Simulation summary

Formula  Symmetry  Functional  Result
orthorhombic BaO7P2Pd  Pnma, no. 62  DFT (r2SCAN)  ⟨V_Bader⟩(Ba) 25.4 Å3; ⟨V_Bader⟩(Pd) 16.3 Å3; ⟨V_Bader⟩(P) 2.8 Å3; ⟨V_Bader⟩(O) 16.0 Å3
YInAl2  P4/mmm  DFT (r2SCAN)  ⟨V_Bader⟩(Y) 16.1 Å3; ⟨V_Bader⟩(In) 25.7 Å3; ⟨V_Bader⟩(Al) 20.8 Å3
Hf3PN6  Cmc21  DFT (r2SCAN)  ⟨V_Bader⟩(Hf) 10.4 Å3; ⟨V_Bader⟩(P) 3.5 Å3; ⟨V_Bader⟩(N) 13.1 Å3
orthorhombic C2Nb3  Fddd, no. 70  DFT (r2SCAN)  ⟨V_Bader⟩(Nb) 14.3 Å3; ⟨V_Bader⟩(C) 11.4 Å3
monoclinic Ba2HfNpO6  C2/m, no. 12  r2SCAN+U  ⟨V_Bader⟩(Ba) 23.3 Å3; ⟨V_Bader⟩(Np) 15.9 Å3; ⟨V_Bader⟩(Hf) 9.9 Å3; ⟨V_Bader⟩(O) 14.3 Å3
tetragonal Ag2AlMnSe4  I-4, no. 82  r2SCAN+rVV10  ⟨V_Bader⟩(Ag) 22.7 Å3; ⟨V_Bader⟩(Mn) 14.5 Å3; ⟨V_Bader⟩(Al) 6.3 Å3; ⟨V_Bader⟩(Se) 32.5 Å3
SrCu2S2  I41/amd  DFT (r2SCAN)  ⟨V_Bader⟩(Sr) 18.7 Å3; ⟨V_Bader⟩(Cu) 18.3 Å3; ⟨V_Bader⟩(S) 27.6 Å3
tetragonal Au4Ca5Pt  P4/mmm, no. 123  DFT (r2SCAN)  ⟨V_Bader⟩(Ca) 13.5 Å3; ⟨V_Bader⟩(Pt) 31.2 Å3; ⟨V_Bader⟩(Au) 32.6 Å3
tetragonal Mo2PtTi3  P4/mmm, no. 123  DFT (r2SCAN)  ⟨V_Bader⟩(Ti) 10.1 Å3; ⟨V_Bader⟩(Mo) 20.6 Å3; ⟨V_Bader⟩(Pt) 22.5 Å3
orthorhombic AlAuLa  Pnma, no. 62  DFT (r2SCAN)  ⟨V_Bader⟩(La) 22.9 Å3; ⟨V_Bader⟩(Au) 32.8 Å3; ⟨V_Bader⟩(Al) 13.9 Å3
monoclinic As2K3LaO8  P21, no. 4  DFT (r2SCAN)  ⟨V_Bader⟩(K) 19.1 Å3; ⟨V_Bader⟩(La) 18.1 Å3; ⟨V_Bader⟩(As) 7.7 Å3; ⟨V_Bader⟩(O) 16.5 Å3
CaAu2Zn3  P6/mmm  DFT (r2SCAN)  ⟨V_Bader⟩(Ca) 14.3 Å3; ⟨V_Bader⟩(Au) 25.0 Å3; ⟨V_Bader⟩(Zn) 16.2 Å3